DFT results

| compound | system | functional | Si-C distance (bond to the leaving group) [Å] |
|---|---|---|---|
| second intermediate in the aqueous cleavage of the Si-C bond of Si(CH2SiH3)(OH)2-CH2SiH3 (a cluster model of SiC or SiCO) by HF | 3 further explicit waters, etchant at 1 mol/L, dissociative path; at this point: with the bond broken and nothing in its place | B3LYP-D4/C-PCM | 3.764 |